Simulation summary

Q: What does r2SCAN meta-GGA give for Mn_Mo at the (112)[1-10] symmetric tilt grain boundary in C11b MoSi2 (most stable site, solute coverage of 1 atom per 0.82 nm²)?
A: The smallest Mn-Si spacing around the Mn solute is 2.37 Å, the smallest Mn-Mo spacing around the Mn solute is 3.09 Å, the Mn solute charge from Bader analysis is 0.20 e, the m_Hirshfeld of the Mn solute is 1.37 μ_B and the Voronoi polyhedral volume of the Mn solute atom is 13.6 Å³.

Q: What does r²SCAN+rVV10 give for HF-dosed hydroxylated m-HfO2(001), 7.6 bridging OH/nm² before dosing and 3.8 HF/nm² adsorbed (in-plane supercell area: 1.05 nm2)?
A: The avg. Bader partial charge prior to modification, surface Hf binding 1 added F is 2.69 e, the ⟨q_Bader⟩ after modification, surface Hf coordinated by 1 added F is 2.77 e, the average initial length of the Hf–O back bonds left unbroken by the modification, for surface Hf atoms that bond to 1 added F is 2.093 Å and the mean Hf–O back-bond length after modification, intact back bonds of surface Hf bonded to 1 added F is 2.152 Å.

Q: What does optB88-vdW//rev-vdW-DF2 give for dissociation of adsorbed H2 into 2 adsorbed H atoms on Ir(111) at an I precoverage of 6.8 nm⁻² (periodic surface cell of 1.03 square nanometres) (remark: not checked against measurements; an adsorbed state may be short-lived)?
A: The reaction energy relative to isolated adsorbed species, without coadsorbate interactions is 0.16 eV.

Task: estimate the r2SCAN meta-GGA result for an O atom (bonded to 1 In and 2 Ga; to 2 In and 2 Ga without the defect; 3.96 Å from the defect) at interstitial H (charge -1; as H on metal; nearest metals Zn at 1.7 Å, Ga at 1.8 Å, Zn at 2.2 Å, Ga at 2.9 Å and Ga at 3.1 Å) in low-density a-InGaZnO4 model with ρ = 5.53 g·cm⁻³ (remark: such values missed their lab check; a learned potential made the glass; usually not the lowest form at this charge).
Answer: ¹⁷O QCC (C_Q) 4.58 MHz and asymmetry ηQ of the quadrupole coupling tensor 0.43

Q: What does r2SCAN meta-GGA give for monoclinic β-Ga2O3 (C2/m) with 1.11% of the O atoms replaced by Cl (6.3×10²⁰ cm⁻³) (periodic array of neutral dopants, site beside 3 Ga (1 of them tetrahedral), at the undoped r2SCAN lattice, no spin-orbit coupling) (remark: the same calculation in HSE06 missed its lab check)?
A: The calculated shift in bandgap energy from the undoped to the doped crystal (host-like band edges) is 0.000 eV.

Q: What does DD-PBE0 on HSE06 geometries give for the F_{i}-Mg_{Si} associate in alpha-quartz SiO2 (P3221) (charge -2, spin 1/2, about C1 symmetry, nucleus: Mg with 4 O at 1.89 to 2.19 Å and 1 F at 2.09 Å, part of the defect, 2.19 Å from the atom with the most spin) (remark: the isotropic part lacks core polarization)?
A: The isotropic part of the ²⁵Mg hyperfine tensor is 1.11 MHz and the ²⁵Mg axial hyperfine parameter b (A∥ = a + 2b) is -0.53 MHz.

Q: What does HSE06 on r²SCAN geometries give for an O atom (bonded to 1 Ga and 2 Zn; to 2 Ga and 2 Zn without the defect; 3.02 Å from the defect) at an O vacancy holding two H (charge 0; as two H on metals; the missing O was bonded to 2 Ga and 1 Zn; nearest metals Ga at 1.8 Å, Zn at 2.0 Å, Zn at 2.5 Å, Zn at 2.6 Å and Zn at 3.5 Å) in amorphous gallium zinc oxide with an atomic Ga:Zn ratio of 1:2 (remark: such values missed their lab check; a learned potential made the glass; includes a lasting rearrangement of the glass)?
A: The ¹⁷O QCC (C_Q) is 3.19 MHz.

Q: What does harmonic transition-state theory on RPBE//rev-vdW-DF2 give for loss of one H atom from adsorbed CH2N to the surface, forming HCN* and H*, on Si-terminated WSi2(112) in the tetragonal phase (remark: the surface itself rearranges; the barrier may be too low, as DFT didn't follow the whole path)?
A: The 300 °C reverse rate constant per site at unit coverages, log10(k/s⁻¹) is 3.4.